{"formula": "individual H2 molecule on an unsupported, one-atom-thick h-BN membrane perforated by removing one six-atom ring, with each of the 6 rim atoms bonded to one hydrogen atom", "case": "in the physisorbed state", "xc": "r2SCAN+rVV10", "computed Γ-point band gap (72-atom sheet supercell) [eV]": 5.00}